According to r2SCAN, ordered Ga0.75Al0.25N (Pm, No. 6) has a r2SCAN electronic dielectric constant of 5.07. According to r2SCAN, RbBaPO4 (Pnma) has a r2SCAN electronic dielectric constant of 2.83. As measured, Ga2Se3 (phase not stated) has an electronic permittivity of 8.9. At the r2SCAN level, beta-Ga2Se3 (Cc) shows a r2SCAN electronic dielectric constant of 6.95. According to r2SCAN, ordered Mg0.5Cd0.25Zn0.25Se (Pmn21, No. 31) has a r2SCAN electronic dielectric constant of 5.16.